formula  symmetry  theory  bulk modulus [GPa]
cubic Nb2TaTi  Fm-3m, #225  DFT-r2SCAN  155
rhombohedral CeBaSb2  R-3m, #166  r²SCAN+rVV10  45
RhWO4  Cmmm  r²SCAN+U  261
CaAl2Sb2  R-3m  r²SCAN+rVV10  51
tetragonal Ga8Cu2La  I4/mmm, #139  DFT-r2SCAN  85
YTa3O6  P63/mcm  DFT-r2SCAN  181
Th2Pt2Au2InSn  P-3m1  DFT-PBEsol  132
cubic RuCoMnSb  F-43m, #216  DFT-r2SCAN  187
rhombohedral Rh7Cr12AlO48  R3, #146  r²SCAN+U  35
Hg2Hf7O16  R-3  DFT-r2SCAN  198
cubic RuPo2  Pa-3, #205  DFT-r2SCAN  100
cubic Os2TiZr  Fm-3m, #225  DFT-r2SCAN  236
orthorhombic Co3Fe3Mn2  Pmmm, #47  DFT-r2SCAN  162
orthorhombic Mg2SeS  Pna2_1, #33  DFT-r2SCAN  54
tetragonal Nb12Ta6Bi4O13  P4/mmm, #123  DFT-r2SCAN  153
trigonal Ga4CoN5  P3m1, #156  DFT-PBEsol  201